## ordered MoS0.5Se0.5Te (space group P3m1, #156), -1% (0001) biaxial strain
r2SCAN+rVV10 results
out-of-plane strain ε⊥ for the (0001) orientation: 0.478 %

## C7GeSn8 (space group P3m1, #156), +0.8% (0001) biaxial strain
rev-vdW-DF2 results
out-of-plane strain ε⊥ for the (0001) orientation: -0.336 %

## ordered Hf0.5Zr0.5S2 (space group P-3m1, #164), +3% (0001) biaxial strain
PBE+D3(BJ) results
out-of-plane strain ε⊥ for the (0001) orientation: -1.285 %

## C2PbSi (space group P3m1, #156), -3% (0001) biaxial strain
DFT (PBE) results
out-of-plane strain ε⊥ for the (0001) orientation: 0.862 %

## S2SeZn3 (space group P3m1, #156), -1% (0001) biaxial strain
DFT (PBEsol) results
out-of-plane strain ε⊥ for the (0001) orientation: 0.649 %

## SSe7SnW3 (space group P3m1, #156), -1.6% (0001) biaxial strain
PBE+D3(BJ) results
out-of-plane strain ε⊥ for the (0001) orientation: 0.591 %

## ordered In0.25Ga0.75Te (space group P3m1, #156), +2% (0001) biaxial strain
PBE+D3(BJ) results
out-of-plane strain ε⊥ for the (0001) orientation: -1.194 %

## ordered WSe1.75Te0.25 (space group P3m1, #156), +3% (0001) biaxial strain
PBE+D3(BJ) results
out-of-plane strain ε⊥ for the (0001) orientation: -1.129 %